DFT results

crystal & space group & system & method & remark & ¹⁷⁷Hf Fermi contact hyperfine interaction [MHz] & ¹⁷⁷Hf anisotropic hyperfine parameter b (A∥ = a + 2b) [MHz] \\
\hline
ferroelectric orthorhombic HfO$_2$ & - & O vacancy next to substitutional Ti on the Hf site (V$_{O}$–Ti$_{Hf}$), charge -2, spin 1, on the O site with 4 Hf at a mean 2.18 Å, about C1 symmetry, nucleus: Hf with 6 O at 2.06 to 2.32 Å, 3.32 Å from the atom with the most spin & HSE06 & hardly checked against measurements for such a metal; the electron may be partly the host's own; the isotropic part lacks core polarization & -5.05 & 0.35 \\
HfZrO4 & Pc & N on O's site next to Sc on Hf's site, polar orthorhombic phase, Hf and Zr in alternate (001) planes, charge +3, spin 1/2, on the O site with 2 Hf and 1 Zr at a mean 2.11 Å, about C1 symmetry, nucleus: Hf with 6 O at 2.05 to 2.23 Å and 1 N at 2.30 Å, 2.3 Å from the atom with the most spin & HSE06 & the isotropic part lacks core polarization & -8.49 & 0.79 \\